r²SCAN predicts that the (010) surface of Ru3CuAl6 (Amm2) (8.7 Å film) has a surface formation energy of 1.71 J m⁻².
GAM predicts that the trigonal SrCoAsO₆(112̄0) surface (P312) (9.7 Å film) (remark: doubtful: it includes the strain energy of another functional's geometry) has a surface formation energy of 0.55 J m⁻².
GGA-PBEsol predicts that the (010) surface of ZrTi2WN2 (Amm2) (6.9 Å film) has a surface formation energy of 2.32 J m⁻².
r²SCAN gives the (100) surface of Cs2SnBr4I2 (I4/mmm) (15.9 Å film) a surface formation energy of 0.10 J m⁻².
r²SCAN predicts that the (100) surface of BiSO (I4/mmm) (5.9 Å film) has a surface formation energy of 0.74 J m⁻².
Stillinger-Weber (force field) predicts that the rhombohedral ordered Cd₀.₆Zn₀.₄S₀.₄Te₀.₆(112̄0) surface (R3m) (8.5 Å film) has a surface formation energy of 0.64 J m⁻².
rMS-RPBEl predicts that the monoclinic MgBiS₂Br(100) surface (C2/m) (6.3 Å film) (remark: doubtful: it includes the strain energy of another functional's geometry) has a surface formation energy of 0.27 J m⁻².
r²SCAN+SOC gives the (001) surface of NbW (P4/nmm) (12.9 Å film) a surface formation energy of 3.01 J m⁻².
SevenNet-l3i5 (machine-learned potential) gives the tetragonal PtNi₃(100) surface (I4/mmm) (3.6 Å film) a surface formation energy of 1.74 J m⁻².
LDA predicts that the tetragonal TaPd(110) surface (P4/mmm) (3.9 Å film) (remark: doubtful: it includes the strain energy of another functional's geometry) has a surface formation energy of 2.64 J m⁻².
r²SCAN+SOC predicts that the rhombohedral Au₂AgZn₄(0001) surface (R3̄m) (6.9 Å film) has a surface formation energy of 1.03 J m⁻².
r²SCAN predicts that the (11-20) surface of Ti2CoAl (R3m) (7.1 Å film) (remark: doubtful) has a surface formation energy of 1.61 J m⁻².